First-principles data

Compound; Space group; System; Method; Remark; Result
Cu3Ir2; R-3m; -; r²SCAN; -; formation enthalpy 0.05 eV atom⁻¹
Hf2Lu3N4; P-3m1; isolated O solute atom; r²SCAN; -; "solution energy of O on the N site -6.84 eV; solution energy of O on the N site at saturation -0.18 eV; volume change per O atom substituting for N -1.5 Å³"
Mo2Se3S; R3m; -; HSE06; -; "computed smallest direct band-gap energy E_g,dir 1.86 eV; computed electronic band gap E_g with SOC included 1.51 eV"
AuSr16Tl15Br32Cl16; Cm; -; r²SCAN+rVV10; -; "mass density 4.86 g cm⁻³; energy above the convex hull of competing phases 64 meV atom⁻¹; cohesive energy (E_coh) 3.66 eV atom⁻¹"
Mg2CdSe3; P-3m1; -; HSE06; -; computed bandgap 1.75 eV
Ta2Co2GeSi; I-42d; -; r²SCAN; -; bulk modulus 212 GPa
InNb8Ta8Se6S; Cm; -; r²SCAN+rVV10; -; formation enthalpy -0.56 eV atom⁻¹
W2HgSe2S2; P-3m1; carriers: both; HSE06; -; "smallest eigenvalue of the HSE06 hole effective mass tensor 0.27 m_0; m_h* in the heaviest direction (HSE06) 21.25 m_0; assured m*_DOS,h (HSE06) 1.05 m_0; hole Fermi surface complexity factor (HSE06) 4.1; assured hole Fermi surface complexity factor (HSE06) 4.1; min[E_VB1(k) − E_VB2(k)] for the top two valence bands near the VBM (HSE06) 0.90 eV"
Ga3Cu3Si5P8S4; I-4; -; HSE06; -; computed bandgap 1.89 eV
Hf2TiTa5Au2; Pmma; -; GGA-PBEsol; -; V/N 18.0 Å^3/atom
TcSi24O47; P1; -; r²SCAN; the magnetic order is undecided; "highest magnetic moment on any atom 1.90 Bohr magnetons; magnetic polarization J 0.04 T; energy of the lowest non-ferromagnetic order relative to the ferromagnetic state 0.0 meV per magnetic atom"
CaBiReO6; P21; -; r²SCAN; -; formation enthalpy -2.04 eV atom⁻¹
ordered MgW0.5Mo0.5N2(001) surface; Pbcm; -; r²SCAN; may be polar; E_surf 3.75 J m⁻²
Mg3CdSe4; Pmn21; (010) surface, against: water; band alignment (HSE06, as a correction to r²SCAN+rVV10); about 0.4 eV less on a face of like energy; depth of the valence band edge below the water oxidation level at pH 7 with the HSE06 hybrid functional 1.61 eV
OsNi30Si9(211) surface; Cm; -; RPBE; -; "E_ads(O) from RPBE 0.05 eV; E_ads(N) from RPBE -0.35 eV; RPBE adsorption energy of N relative to that of O -0.40 eV"
Zr3Ta6PbSnC7; P3m1; -; r²SCAN; -; "G 132 GPa; Young's modulus 329 GPa"